First-principles data

Task: estimate the r²SCAN+rVV10 result for Ca₃C₁₈F₂ (No. 156).
Answer: density ρ 2.60 g/cm^3, E_hull (compound itself excluded from the hull) 56 meV/atom, E_coh 6.97 eV/atom and N(E_F) 0.17 per eV per atom

Task: estimate the r²SCAN result for TiSi₂ (No. 71).
Answer: density ρ 4.13 g/cm^3, E_coh 5.02 eV/atom and N(E_F) 0.406 per eV per atom
Experimentally, TiSi2 (orthorhombic, Fddd) has a density of 3.9 g/cm³.

Q: What does PBEsol give for Zr₁₉TiSnSb₁₂N₃ (No. 149)?
A: The density ρ is 7.90 g/cm^3, the E_hull (compound itself excluded from the hull) is 48 meV/atom and the N(E_F) is 0.57 per eV per atom.

Q: What does r²SCAN give for BaPdS (No. 198) (spin polarization neglected)?
A: The density ρ is 6.23 g/cm^3 and the E_coh is 4.37 eV/atom.